First-principles data

When a neutral H_{i} center in Al3AsSb2 (P-4m2) (24-atom simulation cell) is calculated with LAK (remark: doubtful), the total magnetic moment per cell is 0.333 μ_B and the maximum atom-resolved spin moment is 0.035 μ_B.
Measurements on SnS (Pnma) find a formation enthalpy of -105 kJ/mol. We ran MACE-MPA-0 (machine-learned potential) on α-SnS (Pnma) and found that its formation enthalpy is -0.46 eV/atom.